Simulation summary

compound	space group	theory	result
Sr3Rh7Zn2	R-3m	r2SCAN meta-GGA	mean Bader basin volume (Sr) 16.8 Å³; mean Bader basin volume (Rh) 20.0 Å³; mean Bader basin volume (Zn) 13.3 Å³
La4CN	P2/m	r2SCAN+rVV10	bulk modulus 41 GPa